Simulation summary

At the HSE06 on r²SCAN geometries level, a Ga atom (bonded to 5 O; 3.92 Å from the defect) at an O vacancy (charge +2; the missing O was bonded to 1 In and 2 Zn; nearest metals Zn at 2.0 Å, In at 2.0 Å, Zn at 2.1 Å, Ga at 3.5 Å and In at 3.7 Å) in non-crystalline In–Ga–Zn oxide with [In]:[Ga]:[Zn] = 1:2:1 (remark: such values missed their lab check; a learned potential made the glass; includes a lasting rearrangement of the glass) shows a ⁷¹Ga quadrupolar coupling constant C_Q of -12.9 MHz.
According to DFT-HSE06, a missing Si atom near the interface of pseudomorphic Si on Si0.75Ge0.25(001) (2.1 Å inside the Si0.75Ge0.25 layer from interface no. 1, 4-fold Si coordination) (remark: one site in one model) has a net spin polarization N↑ − N↓ in charge state -1 of 1 μ_B, a shortest Si–Si internuclear distance across the vacancy with defect charge q = -1 of 2.77 Å and a Hirshfeld spin on the main spin-bearing atom, Si, q = -1 of 0.27 μ_B.
At the optB88-vdW//rev-vdW-DF2 level, the reaction HCOOH* → COOH* + H* on Rh(211) precovered with 5.6 Cl per nm² (1.07 nm² cell) (remark: not checked against measurements; the layer rearranges into a higher form than its reference, and a lower one may exist) shows a ΔE of reaction with adsorbates at infinite separation of 0.00 eV.
According to r²SCAN+rVV10, a polar o-phase (Pca21) Hf0.5Zr0.5O2 (111) film with 6 layers of metal ions and vacuum on both sides (polar axis c, Hf and Zr in alternate planes, with 1 × (OH⁻ added on the positive face and H⁺ added on the negative face), doped with 2 N for O and 1 O vacancy per 45 Å² cell, dopants in the outermost cation layer at the polarization's negative face) (remark: not checked against measurements; includes a lasting rearrangement of the host) has a N–N NN distance of 3.53 Å, a shortest N–V_O distance of 2.97 Å and an average change in host bond vectors far from the dopant sites of 0.00 Å.
At the PBEsol on HSE06 geometries level, an Ir dopant on an Al site in alpha-aluminium oxide (charge -2, spin 1, about C3 symmetry, nucleus: O with 3 Al at 1.78 to 1.91 Å and 1 Ir at 2.32 Å, 2.32 Å from the atom with the most spin, mean of 3 alike) (remark: this charge is never the stable one) shows an a_iso(¹⁷O) of -42.1 MHz, a ¹⁷O dipolar hyperfine coupling T (A∥ = a_iso + 2T) of -6.66 MHz, an electric quadrupole interaction constant eQV_zz/h of O-17 of 1.95 MHz and an atomic spin population (Voronoi partitioning) of 0.091 electrons.
According to harmonic transition-state theory on optB88-vdW//rev-vdW-DF2, the reaction TaCl5* → TaCl4* + Cl* on Si-terminated TaSi2(10-12) precovered with 6.5 CH3 per nm² (1.53 nm² of surface per periodic cell) (remark: the same calculation in rev-vdW-DF2 missed its lab check on clean surfaces' barriers; the surface itself rearranges; the layer rearranges into a higher form than its reference, and a lower one may exist; getting through the layer probably has a higher barrier; no saddle, and the path may rise further; may be too fast, as any rise to the separated fragments isn't counted) has a log10 of the forward rate constant in s⁻¹ at 200 °C of 0.6, a log10 of the forward rate constant in s⁻¹ at 300 °C of 2.2, a log10 of the forward rate constant in s⁻¹ at 400 °C of 3.4 and a base-10 logarithm of the reaction probability per incident gas molecule at 300 °C, if not blocked by the layer of -7.5.
At the r²SCAN+rVV10 level, an F atom (bonded to Mo; F-Mo 1.86 Å) of intact adsorbed MoF6 on hydroxylated β-Ga2O3(010) surface with 5.8 terminal and 5.8 bridging OH groups per nm² (0.73 nm⁻² coverage) (remark: at best metastable, as a reacted form is lower; a bond of the surface opens) shows a height h above the top non-H atom of the adsorbate-free slab of 1.4 Å.
At the level of a mean-field microkinetic model on RPBE//rev-vdW-DF2 (worse than guessing on published processes), thermal ALD of Ir on Ir(111) from Ir(Me-amd)(CO)2, then chd (doses: 10 Pa for 2 s then 100 Pa for 10 s, with 5 s purges, Me-amd: N,N'-dimethylacetamidinate, chd: 1,3-cyclohexadiene) (remark: this model missed its lab check; the model has no sink for the precursor's carbon, so any that stays limits growth; no growth of Ir, with solid C favoured; that may be false, as this functional puts deposition too far uphill; not yet steady) shows a net growth per cycle (GPC) of Ir at 300 °C of 0.14 atoms/nm² and a net growth per cycle (GPC) of Ir at 400 °C of 0.14 atoms/nm².
According to DD-PBE0 on HSE06 geometries, an O–vacancy defect pair (O_{P}–Vac_{In}) in indium(III) phosphide (charge -1, spin 1/2, about Cs symmetry, nucleus: P with 3 In at 2.51 to 2.53 Å, 3.98 Å from the atom with the most spin, mean of 2 alike) (remark: the isotropic part lacks core polarization) has a ³¹P isotropic hyperfine interaction a_iso of 69.1 MHz and a b(³¹P) (A∥ = a + 2b) of 10.1 MHz.
At the DFT-HSE06 level, interstitial hydrogen near the interface of amorphous SiO2 on (-201) β-Ga2O3 (5.2 Å into the β-Ga2O3 from interface 1, bonded to 1 O at charge +1, bonded to 1 Ga at charge -1, Fermi level at the VBM of β-Ga2O3, against H2 molecules) (remark: one site in one model; the H stays a proton, with its electrons on the stack's own atoms; not checked against measurements) shows a formation energy for a defect charge of 0 of 1.76 eV.
At the r²SCAN on r²SCAN+rVV10 geometries level, one NO molecule in amorphous SiBCN with 8% H (modelled as Si28B24N54C8H10) (at one cell's lowest site, centred 2.7 Å from the nearest atom of the undisturbed glass, closest contact O to H 2.48 Å) (remark: not checked against measurements; the glass is a bond-switching model; the search can miss sites where the gas takes an electron or reacts; for the intact gas, which may also react with the glass) shows a gas insertion energy E_ins (w.r.t. the free gas, negative for binding) of -0.17 eV.
According to HSE06 on r²SCAN geometries, S-doped 3C-SiC (F-43m, 7.6×10²⁰ cm⁻³, 1.56% of Si sites substituted) (periodic dopant array, charge state q = 0, cell fixed to the undoped r2SCAN lattice, local symmetry -43m, no SOC) (remark: not checked against measurements; another form is close in energy, and other methods may prefer it) has an E_F − E_CBM of 0.614 eV.